{"formula": "CdZn₃O₄", "sg": "Cm, no. 8", "xc": "MACE-MPA-0 (machine-learned potential)", "volume [Å3/atom]": 13.5}
{"formula": "Mg₂Lu", "sg": "P6₃/mmc, no. 194", "xc": "DFT-PBEsol", "volume [Å3/atom]": 24.7}